{"compound": "BaPdF4", "space_group": "#140", "method": "r2SCAN+rVV10", "volume [Å³ per atom]": 17.1}
{"compound": "nickel chlorate", "space_group": "#14", "method": "r2SCAN+U", "volume [Å³ per atom]": 13.9}
{"compound": "Sc5MoTcC7", "space_group": "#38", "method": "r²SCAN", "volume [Å³ per atom]": 12.4}
{"compound": "Ca(OF2)2(PF6)2", "space_group": "#2", "method": "r2SCAN+rVV10", "volume [Å³ per atom]": 13.0}
{"compound": "Nb2ReO3", "space_group": "#123", "method": "r²SCAN", "volume [Å³ per atom]": 12.1}
{"compound": "Mg3ZnSb4", "space_group": "P21", "method": "r2SCAN+rVV10", "volume [Å³ per atom]": 27.1}
{"compound": "Tl2PbO2", "space_group": "R-3m", "method": "r²SCAN", "volume [Å³ per atom]": 21.6}
{"compound": "Li8Cu3ZnGe4", "space_group": "P-43m", "method": "r2SCAN+rVV10", "volume [Å³ per atom]": 13.1}